Simulation summary

With HSE06, we obtain for the (10-10) facet of hexagonal TiSiO4 (P63mc) (4.8 Å thick) an electron affinity of 5.07 eV. Calculations on the (11-20) facet of rhombohedral CuCs5Sb2 (R-3m) (9.5 Å thick) with r2SCAN yield an electron affinity of 1.72 eV. With LDA, we obtain for the (100) surface of Sn5SSe4 (C2/m) (6.0 Å film) an electron affinity of 4.45 eV. Calculations on the (010) facet of orthorhombic SnCdTlKTe4 (I222) (12.6 Å thick) with HISS yield an electron affinity of 4.01 eV. With HSE06, we obtain for the (11-20) facet of corundum-type Ga2O3 (10.0 Å thick) an electron affinity of 4.88 eV. Measurements on Ga2O3 (β) find an electron affinity of 4 eV (bulk). With r²SCAN+D3(BJ), we obtain for a sheet of CaCdI4 (C2/m) (2 layers) an electron affinity of 3.94 eV. With r2SCAN, we obtain for the (100) surface of In2Ga2S3Se3 (C2) (19.0 Å film) an electron affinity of 5.34 eV. Calculations on the (010) facet of orthorhombic KCNS (Pbcm) (6.6 Å thick) with HSE06@PBE yield an electron affinity of 1.41 eV. With HSE06, we obtain for a slab model of the (010) surface of Al2GaN3 (roughly 14 Å in thickness, a {110} face of the cubic parent, outermost aluminum substituted with indium) an electron affinity of 3.27 eV. Calculations on the (100) surface of Ba2InO3Cl (P4/nmm) (8.4 Å film) with PBEsol yield an electron affinity of 3.19 eV. Calculations on the (110) facet of tetragonal MgC2 (P42/mnm) (5.5 Å thick) with HSE06 yield an electron affinity of 2.73 eV. With PBEsol, we obtain for a slab model of the (100) surface of InP (roughly 14 angstroms thick) an electron affinity of 4.24 eV. With r2SCAN, we obtain for the (010) surface of Mg3ZnO4 (Cm) (4.9 Å film) an electron affinity of 2.64 eV. With N12, we obtain for the (001) surface of CdSe (P42/mnm) (8.6 Å film) an electron affinity of 3.97 eV. When CdSe (P63mc) is measured, the electron affinity is 4.95 eV (approximate value). Calculations on the (010) facet of orthorhombic Bi2BaO6 (Fddd) (6.1 Å thick) with r2SCAN yield an electron affinity of 4.83 eV. Calculations on the (100) surface of Hf2N2O (C2/m) (4.4 Å film) with r2SCAN yield an electron affinity of 3.12 eV. Calculations on the (0001) facet of rhombohedral Y2Se3 (R-3c) (9.6 Å thick) with HSE06 yield an electron affinity of 4.32 eV. With r2SCAN, we obtain for a two-dimensional structure of Mo3S2Se4 (remark: doubtful) an electron affinity of 3.93 eV. Calculations on the (11-20) surface of Rb2NaIrCl6 (P-3m1) (7.0 Å film) with PBEsol yield an electron affinity of 3.11 eV. With r²SCAN+rVV10, we obtain for the (11-20) facet of rhombohedral NbRbCl6 (R-3m) (4.8 Å thick) an electron affinity of 5.13 eV. With HSE06, we obtain for the (100) facet of orthorhombic RuYO3 (Pnma) (8.7 Å thick) an electron affinity of 3.58 eV. Calculations on the (010) facet of monoclinic Y3CeS6 (P21/m) (5.9 Å thick) with HSE06 (remark: doubtful: this k-mesh is coarse for a metal) yield an electron affinity of 3.25 eV. With PBEsol, we obtain for the (001) surface of GdLuO3 (Pnma) (5.6 Å film) an electron affinity of 2.77 eV. Calculations on the (10-10) facet of trigonal CrLiRb2Br6 (P-3m1) (18.9 Å thick) with MS1 yield an electron affinity of 3.35 eV. With r2SCAN, we obtain for the (110) facet of tetragonal AlRbO2 (I-42d) (11.9 Å thick) an electron affinity of 1.31 eV. With HSE06, we obtain for the (11-20) surface of RbGeSbBr6 (P312) (10.8 Å film) an electron affinity of 3.75 eV. With PBEsol, we obtain for the (100) facet of tetragonal UAs2 (P4/nmm) (3.9 Å thick) an electron affinity of 4.94 eV. Calculations on a two-dimensional structure of CdI2 with GAM yield an electron affinity of 3.70 eV. With PBEsol, we obtain for a Si dopant on a P site in a sheet of P2WO8 (1 in every 6 substituted) (remark: doubtful) an electron affinity of 9.09 eV. Calculations on the (010) facet of monoclinic RhTiCoSe4 (Cm) (3.5 Å thick) with PBEsol yield an electron affinity of 4.81 eV. Calculations on the (010) facet of orthorhombic Co2NbScSb2 (Pmn21) (8.4 Å thick) with PBEsol yield an electron affinity of 4.27 eV. Calculations on a two-dimensional structure of monoclinic GaIn5TeSe5 (Cm) (1-layer-thick film) with rVV10 (remark: doubtful) yield an electron affinity of 4.68 eV.